| Compound | Space group | Functional | Remark | ΔH_f [eV per atom] |
|---|---|---|---|---|
| Ba2CuNi | R3m | optPBE-vdW | - | -0.11 |
| MnTiF6 (manganese hexafluorotitanate) | P-1 | HSE06 hybrid DFT | doubtful: it includes the strain energy of another functional's geometry | -3.38 |
| CaMgSb | I4/mmm | PET-OMat-S (machine-learned potential) | - | -0.71 |
| AlAs5Ga4InN | Cm | SCAN+rVV10 | doubtful: it includes the strain energy of another functional's geometry | -0.32 |
| AlPd2 | C2/m | DFT (PBEsol) | - | -0.71 |
| Ta5Cu | C2/m | HSE06 hybrid DFT | - | 0.08 |
| CaInZn3 | I4mm | DFT (PBEsol) | - | -0.22 |
| Cd5Ni4Pd2Zn | I4/mmm | SevenNet-0 (machine-learned potential) | - | -0.15 |